DFT results

β-Si3N4(0001) with 6.0 OH and 6.0 NH per nm², band of the bend of OH bonded to Si (mixed with the bend of NH bonded to two Si; motion of the slab's own bonds; 9 modes per cell), 1.5 nm² cell by r2SCAN+rVV10 (remark: such values missed their lab check in r2SCAN+rVV10) => mean harmonic wavenumber weighted by IR intensity 996 1/cm
(110) surface of molybdenum with a 2×1 superstructure of oxygen in threefold hollows at half-monolayer coverage, C atom (bonded to 3 H and Si; one of 3 alike) of intact adsorbed SiHMe3, surface coverage 0.89 nm⁻² by RPBE ΔSCF on r2SCAN+rVV10 geometries (remark: its lab check passed, but had no case like this; at best metastable, as a reacted form is lower; the hole is probably overscreened in this small cell) => binding energy Eb of the carbon 1s level with respect to the Fermi energy after calibration to one experimental line 284.33 eV
gaseous Ta(OH)3, name: trihydroxotantalum by ωB97M-V//ωB97X-D3(BJ) (remark: the ion is at best metastable) => tantalum 5d content of the orbital containing the added electron in the relaxed negative ion 89 %, oxygen 2p content of the orbital containing the added electron in the relaxed negative ion 4 %, share of the attached electron's orbital in the relaxed anion not accounted for by the isolated atoms' occupied shells 4 %, r_rms (added-electron orbital, anion at its optimized geometry) 1.4 Å
Cu (space group Fm-3m), free-standing 1.86 nm thick (111) film, 9 atomic layers, with 9 H atoms/nm² adsorbed in an ordered layer on the top face by PBEsol on rescaled r2SCAN geometries => density of states at the Fermi energy per conductor atom 0.302 states/(eV atom)
orthorhombic CaSi (calcium monosilicide) (space group No. 63), point defect N_i by r2SCAN => ΔV_rel, 192-site supercell 8.2 Å^3, nearest defect atom–Si distance 1.70 Å, Bader charge of the N defect atom -2.11 e
V_O in amorphous In-Ga-Zn-O (In:Ga:Zn = 5:1:3 at. ratio), sample-averaged by HSE06 (relaxed in HSE06) (remark: a learned potential made the glass; not checked against measurements; the RPA puts such levels lower in energy; some of its traps are shallow in r2SCAN, and may ionise in a larger cell) => (+2/0) charge transition level below the conduction band minimum, between the most stable site of each charge state -0.46 eV
amorphous InGaZnO4 (cooled at 270 K/ps), Zn atom (bonded to 5 O; 3.97 Å from the defect) at an O vacancy (charge 0; the missing O was bonded to 2 In and 1 Ga; nearest metals In at 1.7 Å, In at 2.1 Å, Ga at 2.4 Å, Ga at 3.1 Å and Ga at 3.4 Å) by r2SCAN (remark: such values missed their lab check; a learned potential made the glass; the structure isn't a minimum in HSE06) => ⁶⁷Zn quadrupole coupling C_Q (eQV_zz/h) -14.4 MHz, quadrupolar asymmetry 0.56
yttrium-doped Hf0.5Zr0.5O2 in the polar Pca2_1 phase, Y on 6.25% of cation sites with compensating V_O on 1.56% of O sites, (111) layer biaxially strained by -1%, one Hf15Zr15Y2O63 quasirandom cell, no configurational averaging by r2SCAN+rVV10 (remark: not checked against measurements) => orientationally averaged static dielectric constant, clamped cell 22.2, static relative permittivity εr along the film normal at constant strain 22.5, orientationally averaged ε∞ 4.82, low-frequency dielectric constant along [100], the long axis, at constant strain 19.3, ε22^S (static) 23.3, εcc(0) at fixed strain, c being the polar axis 24.1
monoclinic ZrO2 (space group P21/c), Cd on Zr's site by r2SCAN with HSE06 band edges + a polaron self-interaction correction (remark: a charge may not be stable; the host's gap may be too narrow; the carriers probably lie mostly on the host's atoms) => (0/-) level relative to the valence band maximum 1.16 eV, (0/-) level's depth below the conduction band minimum 4.04 eV, (-/2-) level relative to the valence band maximum 1.19 eV, (-/2-) level's depth below the conduction band minimum 4.02 eV
amorphous Al2O3 with 7.2 OH per nm², WOCl4 adsorbed, 1.11 nm² cell by r2SCAN+rVV10 (remark: not checked against measurements; includes a surface proton's move; one patch of a glass that a learned potential made; the slab has a lower form) => molecular adsorption energy (negative if bound) -1.79 eV
Hf(NEt2)4 adsorbed on α-cristobalite SiO2(101) with 4.9 single silanols per nm², not dissociated, surface concentration 0.61E14 cm-2 by ωB97M-V//r2SCAN+rVV10 (remark: the same calculation in r2SCAN+rVV10 missed its lab check; at best metastable, as a reacted form is lower in r2SCAN+rVV10) => adsorption energy, defined as E(adsorbate/surface) − E(surface) − E(free adsorbate) -1.24 eV
SiH4(a) + Cl(a) → SiH3(a) + HCl(a) reaction on the Si-terminated (10-11) slab of hexagonal MoSi2 by rev-vdW-DF2 => stretched Si-H bond length in the TS geometry (bond breaking) 2.07 Å, d(H–Cl) at the transition state for the incipient bond 1.59 Å, transition-state imaginary-mode wavenumber with immobile slab atoms, sign dropped 610 1/cm, transition-state net Bader charge of the adsorbate -0.21 e, E_ZPE(TS) − E_ZPE(IS) -0.12 eV
c-boron nitride, point defect H_N, q = +1, 1 unpaired spin, without phonon-carrier scattering by PBEsol (partly with r2SCAN force constants) + T-matrix and Boltzmann transport (remark: the same calculation in r2SCAN missed its lab check on dopants that give free carriers; the defect's scattering is probably a little low; leaves out scattering by the defect's spin or reorientation; from a small supercell, whose images affect the defect strongly) => phononic thermal conductivity at 300 K with 1 × 10¹⁷ defects per cubic centimeter 865 W/(m K), κ_lat(300 K) at a defect concentration of 1×10¹⁸ cm⁻³ 834 W/(m K), kL (300 K, defect conc. 1e19 cm⁻³) 652 W/(m K), κ_latt(300 K) at a defect concentration of 1×10²⁰ cm⁻³ 300 W/(m K), 300 K lattice thermal conductivity at a defect density of 1E21 cm-3 94.6 W/(m K)
non-crystalline Ta2O5, reaction Ta-O + H2O → Ta-OH + H-O of one molecule with one Ta-O bond, one scissile bond of 1.85 Å selected for a low-lying transition state, with 5 O around the target Ta and 2 Ta around the leaving O, whose other bond is at 134° to it by PBE0-D3(BJ) on r2SCAN+rVV10 geometries (remark: not checked against measurements; a learned potential made the glass; other bonds change too; the search is unsure in glasses with a metal) => relative energy ΔE of the reactant complex (free gas + empty glass = 0) -0.87 eV
the gas-phase dissociative electron attachment e⁻ + GaMe2I → GaMe2⁻ + I by r2SCAN-D4//ωB97X-D3(BJ) (remark: not checked against measurements) => thermochemical threshold at 0 K 2.53 eV
a free-standing (-101) film of 6 cation layers cut from monoclinic (P21/c) HfO2, bare by r2SCAN+rVV10 (remark: not checked against measurements) => vertical distance from cation layer 1 to cation layer 2, counted from the surface and averaged over the upper and lower faces 1.714 Å, vertical distance from cation layer 2 to cation layer 3, counted from the surface and averaged over the upper and lower faces 1.813 Å, vertical distance from cation layer 3 to cation layer 4, counted from the surface and averaged over the upper and lower faces 2.035 Å